Calculated properties

- H-covered Ru(0001) (1 ML, fcc sites), reaction Ru(EtCp)2 → Ru(EtCp)* + EtCp* (Ru(EtCp)2 = bis(ethylcyclopentadienyl)ruthenium), 1.01 nm² supercell: optB88-vdW//r2SCAN+rVV10 (remark: not checked against measurements) final-state energy with products adsorbed, relative to reactants at infinite separation -0.20 eV